HfGeSi2O8 (space group I-4m2), +0.8% equibiaxial strain in (001); MACE-MPA-0+D3(BJ) (machine-learned potential); energy relative to the unstrained cell: 1.588 meV/atom; mean in-plane stress, positive in tension: 3.073 GPa